{"compound": "Ge", "space_group": "Fd-3m, #227", "system": "ordered In-for-Ge substitution (1 per 16 Ge sites), cell formula Ge15In, SG F-43m, charge 0", "method": "r2SCAN", "remark": "good to about 1 Å³", "volume difference from the pure host crystal per indium atom [Å³]": 11.9}